DFT results

compound; symmetry; case; functional; remark; magnetization M [μB/atom]
Zr3Co3Zn2Hg; Amm2; -; hybrid DFT (HSE06); -; 0.39
Mn2CoInN; P4/mmm, No. 123; -; sX-LDA; -; 1.85
Fe6PtPdNi2; P4mm, No. 99; -; hybrid DFT (HSE06); -; 2.15
MnCo2Ni5; Cmmm; -; DFT (r2SCAN); -; 1.30
MgMnCoPt; P-42m, No. 111; ε_biax = -1% in the (100) plane; hybrid DFT (HSE06); doubtful: the cells may be in different spin or electronic states, so their differences needn't come from the stated change; 1.51
Ba2OsCoO6; Fm-3m, No. 225; -; TM; not the ground state; 0.43
CrFCl2; Immm, No. 71; ε_biax = -1% in the (001) plane; rev-vdW-DF2; -; 0.75
Fe2Pt3Ni7; C2/m, No. 12; -; r²SCAN+rVV10; -; 1.09
EuAgTeF; P4/nmm, No. 129; -; r²SCANh; -; 1.75
Ta2CrFe; P4_2/mmc, No. 131; -; DFT (r2SCAN); -; 0.24
FeTe; P63/mmc; -; DFT (r2SCAN); -; 1.40
NiCo5Ge3; P63/mcm; at 6 GPa; DFT (r2SCAN); -; 0.29
Mg2MnSe3; Imm2; -; MS2; -; 0.83
GdOCl; P4/nmm, No. 129; -; DFT (LDA); -; 2.33
ScCr2Ge2; I4/mmm, No. 139; ε_biax = -1.5% in the (001) plane; DFT (r2SCAN); -; 0.00
Nb3MnO6; P6_322, No. 182; -; DFT (PBEsol); -; 0.41
KSmSe2; R-3m, No. 166; uniaxial [11-20] strain of -2%; DFT (PBEsol); -; 1.25
Fe3Co4Ni5; Pmm2, No. 25; ε_biax = +0.5% in the (001) plane; DFT (PBEsol); -; 1.44
BaLaFeNbO6; Cm; -; DFT (r2SCAN); -; 0.40
SnVPt2Se8; P2/m; -; DFT (r2SCAN); -; 0.10
Ta2TiWCo8; P-4m2; at 4 GPa; DFT (r2SCAN); -; 1.01
CrTeBr; R3m, No. 160; -; rVV10; -; 1.00
VSe2; P-3m1, No. 164; opposite spins on successive (0001) layers; rev-vdW-DF2; doubtful; 0.00
Mn7NiN2; P4/mmm, No. 123; -; hybrid DFT (HSE06); doubtful; 1.27
Mn5SeTe4; I-4m2, No. 119; opposite spins on successive (110) layers; DFT (r2SCAN); -; 0.00
ZrTaFe7; Cm, No. 8; -; DFT (r2SCAN); -; 1.58
Mn3As; Pm-3n; -; MS-PBEl; -; 1.47
HfZrMoTiO8; P222; +0.8% uniaxial strain along [010]; hybrid DFT (HSE06); -; 0.17
HfMn3Ga8; P3m1, No. 156; pressurized to 3 GPa; BLYP; -; 0.82
URuSb2; P4/nmm, No. 129; -; DFT (LDA); -; 0.26
CuV2O6; P-1, No. 2; ε_biax = -2.4% in the (001) plane; DFT (r2SCAN); -; 0.11
CrRuIrGa; R3m, No. 160; uniaxial [1-100] strain of +2%; hybrid DFT (HSE06); -; 0.00